With GGA-PBEsol, we obtain for orthorhombic Al₃Ni₃Ru₂Si₂ [Amm2] (remark: doubtful: the cell and its end members may not have kept one structure) a mixing enthalpy with respect to Cmmm Ru₂Ni₃Al₅ and Cmmm Ru₂Ni₃Si₅ of -68.89 meV atom⁻¹.